Calculated properties

- zirconium oxide (Zr6O11) (space group Pmm2), (100)-oriented surface, terminated by Zr3O6 over Zr3O5, from the bulk band edges: HSE electron affinity (EA) 1.95 eV
- AgIrS2O8 (space group C2/m), point defect Sr_Ag, in the growth that favours it most: r2SCAN with HSE06 band edges (remark: further charges may be stable) formation energy at the VBM for charge state +1 -0.20 eV, formation energy at the VBM for charge state 0 2.28 eV
- L12 Rh3Nb: r²SCAN E_f -0.57 eV/atom
- mercury cadmium telluride (HgCdTe2) (space group R3m), (10-14)-oriented surface, terminated by a half layer of HgCd over 2 Te, from the bulk band edges: r2SCAN+rVV10 electron affinity (EA) 4.91 eV
- monoclinic HfO2, La_Hf-Mg_Hf associate: HSE metastable (2-/3-) thermodynamic transition level above the valence band edge 1.83 eV, metastable (2-/3-) thermodynamic transition level below the conduction band edge 3.86 eV
- intermetallic Hf2Ta2Al3(10-11) slab (space group P6/mmm), terminated by a half layer of Al over Ta: r²SCAN work function φ 4.04 eV
- WxTe1−xS2 (x = 0.641) (space group R3m), substitutionally disordered alloy: r2SCAN+rVV10 (remark: The cell didn't keep the structure that is given, since its atoms moved up to 0.9 Å from their sites, so its values are those of a distorted form) average W–S bond length 2.43 Å, average Te–S bond length 2.78 Å
- tetradymite (Bi2Te2S), (0001)-oriented surface, terminated by Te over Bi, from the bulk band edges: HSE electron affinity (EA) 4.56 eV
- MgSiAsP (space group I2_12_12_1), point defect O_As: HSE (+/0) thermodynamic transition level above the valence band edge 1.03 eV, (+/0) thermodynamic transition level below the conduction band edge 0.87 eV, (0/-) thermodynamic transition level above the valence band edge 1.26 eV, (0/-) thermodynamic transition level below the conduction band edge 0.63 eV
- magnesium indium gallium fluoride (MgInGaF6) (space group P312), (0001)-oriented surface, terminated by a half layer of In over 3 F, from the bulk band edges: r²SCAN electron affinity (EA) 2.07 eV
- intermetallic TaRuRhZn(100) slab (space group F-43m), terminated by a half layer of RuRh over TaZn: r²SCAN scalar surface stress ½ Tr f (positive if tensile) 2.7 N/m
- Hf3CN2 (space group Immm): r²SCAN closest Hf–C contact distance 2.26 Å, closest Hf–N contact distance 2.28 Å
- intermetallic Fe6Ga5(11-1) slab (space group C2/m), terminated by a half layer of Fe over Ga: r²SCAN work function φ 4.40 eV
- K6Si2OS6 (space group P21/c), (11-1) surface, ending in half a plane of K over K, half a plane of K and S, from the bulk band edges: r2SCAN+rVV10 valence band maximum below the vacuum level 3.84 eV
- titanium zinc oxide (Ti3Zn2O) (space group P4_132), (100)-oriented surface, terminated by Ti over Zn: r²SCAN local magnetic moment of the topmost Ti atoms 0.81 Bohr magnetons
- ternary skutterudite Rh2Ge3Se3(01-12) slab (space group R-3), terminated by a half layer of Rh4Ge2Se2 over 2 Se: r²SCAN calculated band gap at the surface 0.19 eV
- C28H22CuN8O6 (space group P-1), (101) surface, ending in H (out of CuH6O2) over H (out of H2O), CH (out of C2H3), CN (out of C2N), N, C2H (out of C3H2), half a plane of C, CH, half a plane of C, N, CH (out of C3H2), C2N, C (out of C2N), CH2 (out of C2H3), C, CO, HO (out of H2O), CuH5O2 (out of CuH6O2) and H2O: r2SCAN+rVV10 surface energy per unit area 0.25 J m-2
- rutile SnO2, F_O-Vac_Sn associate: HSE (remark: F_O–v_Sn can rearrange into a lower defect; v_Sn(-4) may not be converged; v_Sn can rearrange into a lower defect) complex binding energy (F_O^+ + Vac_Sn^4- -> (F_O–Vac_Sn)^3-, positive if bound) 2.77 eV
- ZrK2Ge2O7 (space group C2/c), point defect Zr_K, in the growth that favours it most: r2SCAN with HSE06 band edges defect formation energy E^f for a mid-gap Fermi level 2.90 eV
- rubidium manganese telluride (Rb2MnTe2) (space group Ibam), (010)-oriented surface, terminated by Rb over Te: r2SCAN+rVV10 surface energy per unit area 0.21 J m-2
- yttrium zirconium nitride (YZr2N3) (space group I4/mmm): r²SCAN E_f -1.92 eV/atom
- intermetallic TiPd2(001) slab (space group I4/mmm), terminated by Pd over Ti: r²SCAN surface energy per unit area 1.80 J m-2
- CsCl-type AlCo(111) slab, terminated by Co over Al: r²SCAN work function φ 4.03 eV
- Ba3Sc2WO9 (space group P-3m1), (10-11) surface, ending in half a plane of BaO over ScO2: r²SCAN height of occupied surface states above the valence-band maximum (VBM) 0.35 eV, scalar surface stress ½ Tr f (positive if tensile) 0.2 N/m